Calculated properties

* Si(111), with one Br on each top Si atom, etch step (*Si)3SiBr + HCl(g) → (*Si)2SiBrCl + *SiH (HCl breaking the Si-Si back bond), 1.15 nm² cell: r²SCAN+rVV10 (remark: this method missed its lab check on barriers) activation barrier (from the adsorbed state) 3.73 eV, transition-state energy (relative to the separated reactants) 3.55 eV, reverse barrier 1.53 eV, overall barrier (largest rise from any state to a later one) 3.73 eV
* a free-standing (210) film of 4 cation layers cut from brookite (Pbca) TiO2, indexed on a 9.2 × 5.4 × 5.1 Å cell, with 7 H2O taken up on each face per 73 Å² cell: one-shot HSE06 on r²SCAN+rVV10 orbitals and geometries (remark: not checked against measurements; some molecules are loosely bound and turn easily; sensitive to the arrangement of H; one-shot gaps come out too wide in this compound; the k-mesh can miss a band edge) electron affinity (mean of both faces) 3.16 eV, theoretical band gap (counting any surface states) 4.33 eV
* MFM capacitor at V = 0 (film: Pca21 HfO₂ (001), both electrodes: TiN (111) with Ti termination), 8 cation planes thick, rock-salt TiN strained to fit the film, abrupt single-domain model, polarization counted from cubic fluorite, with 1/2 O removed and 1/2 F added for each outermost cation at its top interface, polarized away from the top interface, at the interface that the polarization points toward: r²SCAN+rVV10 (remark: not checked against measurements) distance from the film's outermost cations to the electrode's first plane 2.60 Å, buckling of the electrode's first plane 0.25 Å, Bader charge of the nearer half of the electrode 4.00 e/nm², mean Bader charge of the film's outermost O -1.34 e, greatest height of the film's O beyond its outermost cations 1.39 Å
* antipolar orthorhombic HfO₂ (Pbca) with 3.12% of the cations replaced by Sc and 1.56% of the anions by H, fully relaxed Hf₃₁ScO₆₃H supercell, one special quasi-random structure: HSE06 on r²SCAN+rVV10 geometries (remark: not checked against measurements) energy relative to the polar Pca21 phase -11.9 meV per formula unit
* bare bixbyite Y2O3(111), top Y atom (originally bonded to 5 O) carrying 3 Cl and 1 THF (the surface has 3 H on its O atoms), 1.94 nm² cell: r²SCAN+rVV10 (remark: a state may be metastable) Bader charge of the Y atom 2.20 e, total Bader charge of the ligands -2.42 e, outward displacement of the Y atom 0.80 Å, length of the Y atom's shortest bond to the surface 2.15 Å, number of the Y atom's remaining bonds to the surface 3
* amorphous phase of SnO₂, one triplet O2 molecule, at one cell's bottleneck, in a ring of 5 Sn and 5 O atoms, centred 1.43 Å from the nearest atom of the undisturbed glass, closest contact O to O 2.15 Å, at the transition state: r²SCAN+rVV10 (remark: a learned potential made the glass; the search can miss sites where the gas takes an electron or reacts) Bader charge of the molecule -0.28 e, share of the free molecule's spin that stays on it 0.86, bond length in the molecule 1.253 Å, largest displacement of an atom of the glass 0.82 Å, strain energy of the glass 1.53 eV
* AlN(0001), with three F for every four top Al atoms, etch step *AlF + HCl(g) → *AlF-Cl + H (on 1 N), where Cl is shared with Al (HCl splitting its H-Cl bond), at a site with one Al that starts bonded to F at 1.67, N at 1.91, N at 1.93 and N at 1.93 Å, 1.00 nm² cell: RPBE//r²SCAN+rVV10 (remark: not checked against measurements; the polar slab has an unscreened field) adsorption energy before reaction (negative if bound) -0.41 eV
* GaF₃(011̄2), fivefold site, reaction Ga(tfac)* + F* + Htfac(g) → Ga(tfac)2* + HF(g) (tfac = trifluoroacetylacetonate) at a top Ga atom (originally bonded to 5 F), A = 2.01 nm² per surface cell: rev-vdW-DF2//r²SCAN+rVV10 (remark: not checked against measurements; a state may be metastable) reaction energy of the ligand's uptake 0.60 eV
* a-In–Ga–Zn–O with cation ratio In:Ga:Zn = 5:1:3, O atom (bonded to 2 In and 1 Zn; 3.05 Å from the defect) at an O vacancy with one H 3.0 Å away (charge -1; as H on metal; the missing O was bonded to 1 Ga and 2 Zn; the metals nearest to the vacant site are Ga at 1.6 Å, Zn at 1.7 Å, Zn at 2.0 Å, Zn at 3.0 Å and Zn at 3.2 Å): DFT (r2SCAN) (remark: not checked against measurements; a learned potential made the glass; it may ionize in a larger cell; metals trap two of the electrons, and in HSE06 such forms are almost never as stable as charge +1; without the cell's charged background, about 0.2 eV higher per unit of positive charge; with the core hole its sign may differ) initial-state O 1s binding-energy shift (relative to its element's mean in the defect-free film) -0.34 eV, initial-state O 1s binding-energy shift (relative to the same atom without the defect) -0.05 eV
* gas-phase abstraction Rh(MeCp)(chd) + Cl → Rh(cyclo[C(CH2)CHCHCHCH])(chd) + HCl, chd: 1,3-cyclohexadiene: r²SCAN-D4//ωB97X-D3(BJ) (remark: the same calculation in ωB97M-V missed its lab check on transition metals' reaction enthalpies) reaction enthalpy at 298 K -68.2 kJ/mol
* reaction Mo(C6H6)2(g) + 2 SiH2I2(g) → MoSi2(s) + 6 C2H2(g) + 2 H2(g) + 4 I(g): r²SCAN+rVV10//rev-vdW-DF2 (remark: this method missed its lab check, putting depositions too far uphill) electronic reaction energy 18.80 eV, reaction free energy with each gas at 1 bar (200 °C) 12.20 eV, reaction free energy with each gas at 1 bar (300 °C) 10.94 eV, reaction free energy with each gas at 1 bar (400 °C) 9.67 eV
* amorphous In-Zn-O with In:Zn = 5:1, Zn atom (bonded to 4 O; to 5 O without the defect; 2.55 Å from the defect) at interstitial H (charge -1; as a hydroxyl; nearest metals Zn at 2.5 Å, In at 2.7 Å, In at 2.9 Å, In at 2.9 Å and In at 3.1 Å): LAK on r²SCAN geometries (remark: such values missed their lab check; a learned potential made the glass; it may ionize in a larger cell; metals trap two of the electrons, and in HSE06 such forms are almost never as stable as charge +1; includes a lasting rearrangement of the glass) quadrupole coupling C_Q of ⁶⁷Zn -22.0 MHz
* a-In–Ga–Zn–O with cation ratio In:Ga:Zn = 1:3:6, O atom (neighbours Ga at 1.93 Å (which has 4 O), Zn at 1.97 Å (4 O), Zn at 1.99 Å (3 O), In at 2.16 Å (5 O); 2.54 Å from the defect) at an O vacancy (charge +2; the missing O was bonded to 1 Ga and 3 Zn; nearest metals Zn at 2.0 Å, Zn at 2.5 Å, Zn at 2.8 Å, Zn at 2.8 Å and Ga at 3.0 Å): HSE06 on r²SCAN geometries (remark: such values missed their lab check; a learned potential made the glass; includes a lasting rearrangement of the glass) quadrupole coupling C_Q of ¹⁷O 1.81 MHz, field-gradient asymmetry η 0.74
* a-SiO₂ carrying 1.4 free OH nm⁻², reaction Si(SCH3)4* + 4 H* (on O) → Si vacancy holding 4 H + Si(SCH3)4(g) at a top Si atom (originally bonded to 4 O), A = 1.45 nm² per surface cell: HSE06-D3(BJ)//r²SCAN+rVV10 (remark: not checked against measurements; a state may be metastable; another Si also takes a fifth neighbour, which the equation doesn't show; one patch of a glass that a learned potential made; the site is in a strained three-membered ring; the surface is metastable, as it has a lower form) desorption energy of the etch product 1.26 eV
* bilayer of GaSe-type GaInS2 (S-In-Ga-S from the bottom) on SnSe2 midway between AbC AccA and AbC BaaB stacking, registry given bottom first, anions in caps, strained to a shared lattice constant a: HSE06-D3(BJ) on r²SCAN+rVV10 geometries (remark: not checked against measurements; sensitive to the layer spacing, which this method didn't relax) energy relative to AbC AccA stacking 23.90 meV per unit cell
* Ta(CH₃OH)(CH₃O)₄(NH)* → Ta(CH₃O)₄(NH)* + CH₃OH* on TaN(101̄1) (ε phase, N-term.): rev-vdW-DF2 (remark: this method missed its lab check; an earlier saddle may be higher; no saddle was found on the path) energy of the proposed path's top above the adsorbed reactant 0.05 eV